Formula  Symmetry  System  Method  Result
HfTi₂Te₆  P-31m, #162  P-31m chemical order, 67% hetero-pairs  r²SCAN  N(E) within ~0.4 eV of E_F 0.427 states/eV per atom
La₄AsSe₂S  Fmmm, #69  -  r²SCAN  N(E) within ~0.4 eV of E_F 0.507 states/eV per atom
MnFeIr2Co2In2  P-4m2  P-4m2 order with 33% unlike pairs  vdW-DF2  N(E) within ~0.4 eV of E_F 0.576 states/eV per atom; spin polarization near the Fermi level 11.15 %; maximum local spin moment 3.093 μ_B
4Hb-TaSe₂  P6₃/mmc, #194  uniaxial [11-20] strain of -0.8%  vdW-DF2  N(E) within ~0.4 eV of E_F 0.579 states/eV per atom
AgS  C2/c, #15  -  r2SCAN+rVV10  N(E) within ~0.4 eV of E_F 0.388 states/eV per atom
Hf7ZrC2N2  Pmm2  -  SCAN  N(E) within ~0.4 eV of E_F 0.474 states/eV per atom
CoIrPt4Al8  C2/m  -0.8% biaxial strain in the (010) plane  HSE06  N(E) within ~0.4 eV of E_F 0.128 states/eV per atom; strain energy E_s 2.029 meV/atom; mean biaxial stress (tension positive) -2.802 GPa
FeCoNi  Pnma, #62  -  LDA (VWN)  N(E) within ~0.4 eV of E_F 1.470 states/eV per atom; spin polarization near the Fermi level -10.78 %; maximum local spin moment 2.392 μ_B